{"compound": "SiMe3(NMe2) adsorbed on bare rutile SnO2(110)", "system": "coverage 0.78 per nm², intact", "method": "r2SCAN+rVV10", "remark": "at best metastable, as a reacted form is lower in r2SCAN+rVV10", "shortest bond from adsorbate N to surface Sn [Å]": 2.47, "largest change in Si-N bond length on adsorption [Å]": 0.122, "largest change in C-N bond length on adsorption [Å]": 0.046, "largest change in Si-C bond length on adsorption [Å]": -0.019}